Calculated properties

formula	symmetry	case	method	remark	result
H interstitial near where Al2O3 meets the (0001) face of Al0.25Ga0.75N	-	1.4 Å into the amorphous Al2O3 from interface 1, the Ga face, (0001), of Al0.25Ga0.75N against Al2O3, bonded to 1 H at charge +1, bonded to 1 Al + 1 Ga at charge -1	HISS	one site in one model; a metastable level in HSE06; the defect moves or rebonds away from this site; its depth differs with its charge; the same calculation in HSE06 missed its lab check	defect transition level (0/-1) above EV of Al0.25Ga0.75N 3.08 eV
amorphous SiO2 film surface with an areal OH density of 4.1/nm²	-	reaction [C4H9O3P]H* + Hf(NEtMe)4 → [C4H9O3P]Hf(NEtMe)3* + HNEtMe (Hf(NEtMe)4 = tetrakis(ethylmethylamido)hafnium) at a full inhibitor layer of butylphosphonic acid (bound by BuPO3H2 + OH* → PC4H10O3* + H2O; 3.4 per nm²), surface cell area 1.45 nm², p = 10 Pa	transition-state theory on rev-vdW-DF2//r²SCAN+rVV10	not checked against measurements; a chelated product may be lower; from a constrained structure, not a true saddle; one patch of a glass that a learned potential made; the slab has a lower form; the top may be a constrained point on the way into the layer; with estimated vibrations	log10 of the site-normalized net reaction rate in s⁻¹ at 150 °C, with competing channels neglected -9.8; log10 of the site-normalized net reaction rate in s⁻¹ at 250 °C, with competing channels neglected -9.4; log10 of the site-normalized net reaction rate in s⁻¹ at 350 °C, with competing channels neglected -9.0
Ti5Si3	P63/mcm	silver diffusing by the vacancy mechanism, substitutional on the Ti site, paired with V_Ti	PBEsol on r²SCAN geometries	the same calculation in r2SCAN missed its lab check	activation energy of diffusion at a fixed vacancy concentration 2.53 eV
gas-phase reaction Zn(NEt2)2 + NH3 → Zn(NH2)(NEt2) + HNEt2	-	-	PBE0-D3(BJ)	not checked against measurements; the saddle lies below the separated products; the barrier from the reactants' complex may be much higher	apparent enthalpy barrier of the single step at 298 K, relative to infinitely separated reactants -0.2 kJ/mol; entropy change from separated reactants to the transition state of one step (298 K, 1 bar) -158 J/(mol K)
amorphous In-Ga-Zn-O (In:Ga:Zn = 4:1:1)	-	Zn atom (bonded to 4 O; 3.70 Å from the defect) at an O vacancy (charge +2; the missing O was bonded to 1 In, 1 Ga and 2 Zn; nearest metals In at 2.3 Å, Zn at 2.4 Å, Zn at 2.5 Å, Ga at 3.1 Å and Zn at 3.2 Å)	LAK on r²SCAN geometries	such values missed their lab check; a learned potential made the glass; includes a lasting rearrangement of the glass	zinc-67 quadrupolar coupling C_Q 9.2 MHz
substitutional Ru on one Si site 0.4 Å below the Si-terminated TaSi2(10-12) surface	-	-	r²SCAN+rVV10 on rescaled rev-vdW-DF2 geometries	the same calculation in rev-vdW-DF2 missed its lab check on pure metals	E_sub (Ru replacing Si, solid Ru and Si as references) 1.49 eV; segregation energy ΔE_seg referenced to a like site 4.2 Å beneath the surface (negative values favour this site) -0.27 eV
amorphous Al2O3 film surface with an areal OH density of 7.2/nm²	-	HfCl4 adsorbed on a full inhibitor layer of acetylacetone (enol) (bound by Hacac + OH* → C5H7O2* + H2O; 3.6 per nm²), lateral cell area: 1.11 nm²	r²SCAN+rVV10	not checked against measurements; one patch of a glass that a learned potential made; the slab has a lower form	adsorption energy of the intact molecule, negative when bound -1.59 eV
gas-phase dissociative ionization e⁻ + GaCl2(NMe2) → GaCl(NMe2) + Cl⁺ + 2 e⁻	-	-	r²SCAN-D4//ωB97X-D3(BJ)	not checked against measurements	thermochemical threshold at 0 K 17.32 eV
hydroxylated monoclinic HfO2(-111), with 2.3 terminal OH and 2.3 bridging OH per nm²	-	C atom (in C6H15HfN2; bonded to 3 H and N; one of 2 alike) of the adsorbed product of the step O-Hf(NEtMe)3* → O-Hf(NEtMe)(NMeCHMe)* + HNEtMe (earlier: Hf(NEtMe)4 binds at O-H and loses NEtMe as HNEtMe), coverage 0.76 per nm²	HSE06 ΔSCF on r²SCAN+rVV10 geometries	not checked against measurements; the product may have lower forms	ΔBE(C 1s) relative to C bonded to 3 H and 1 N in Hf(NEtMe)4(g) -0.15 eV
clean W(110) surface	-	MoCl5 adsorbed on a full inhibitor layer of HCOOH (bound by HCOOH → CHO2* + ½ H2; 7.4 per nm²), less one molecule per cell,, surface cell area 1.48 nm², p = 10 Pa	transition-state theory on rev-vdW-DF2//r²SCAN+rVV10	not checked against measurements; with estimated vibrations	log10 of the fractional coverage of physisorbed or chemisorbed intact molecules in equilibrium with the gas at 400 °C, not counting reactions -2.0
reaction 2 Ni(acac)2(g) + 8 Al(CH3)2Cl(g) → Ni2Al3(s) + 4 Al(acac)Cl2(g) + Al(CH3)3(g) + 13 CH3(g)	-	acac: acetylacetonate	CCSD(T) with measured sublimation enthalpies and rev-vdW-DF2's formation energy of the solid	-	298 K reaction enthalpy 10.32 eV
SiBr2I2 adsorbed on Si-terminated t-WSi2(112)	-	-	rev-vdW-DF2	this method missed its lab check on binding energies; an adsorbate has partly split; a pose with a barely broken bond is lower; some starts fell apart, so it may be short-lived	free energy of adsorption with harmonic vibrational contributions at 200 °C and 10 Pa 0.03 eV; free energy of adsorption with harmonic vibrational contributions at 300 °C and 10 Pa 0.29 eV; free energy of adsorption with harmonic vibrational contributions at 400 °C and 10 Pa 0.54 eV
amorphous InGaZnO4 quenched at 270 K/ps	-	Ga atom (with a share of the trapped electrons; neighbours O at 1.90, 1.95 and 1.97 Å; nearest metal In at 2.76 Å; 1.08 Å from the defect) at an O vacancy (charge 0; the missing O was bonded to 2 In and 1 Ga; nearest metals Ga at 1.1 Å, In at 2.0 Å, In at 3.0 Å, Zn at 3.2 Å and In at 3.6 Å)	LAK on r²SCAN geometries	such values missed their lab check; a learned potential made the glass; includes a lasting rearrangement of the glass	⁷¹Ga quadrupole coupling constant (C_Q) -24.5 MHz; EFG asymmetry parameter η 0.52
Si2N2O	Cmc21	v_Si-O_N complex, charge -2, spin 1/2, about C1 symmetry, nucleus: Si with 2 O at 1.65 to 1.67 Å and 2 N at 1.66 to 1.75 Å, part of the defect, 1.66 Å from the atom with the most spin	r²SCAN on HSE06 geometries	-	integrated spin magnetization in the atom's Voronoi volume 0.007 electrons
wurtzite AlN	-	Br_N, direction-averaged, q = +2, n_def = 1e20 cm⁻³, carrier-phonon scattering not included	PBEsol (partly with r²SCAN force constants) + T-matrix and Boltzmann transport	the same calculation in r2SCAN missed its lab check on dopants that give free carriers	lattice thermal conductivity κL at 300 K in the mass-only approximation for defect scattering 146 W/m-K
sphalerite-type GaN with Ca and Zr occupying 8.33% and 8.33% of the cation sublattice, respectively	-	stress-free, Ga40Ca4Zr4N48 SQS supercell, one configuration	r²SCAN+rVV10	-	ECN(Ga) 4.0; average bond distance of Ga to its bonded neighbors 1.956 angstrom; ECN(Zr) 4.0; average bond distance of Zr to its bonded neighbors 2.059 angstrom; ECN(Ca) 4.0; average bond distance of Ca to its bonded neighbors 2.262 angstrom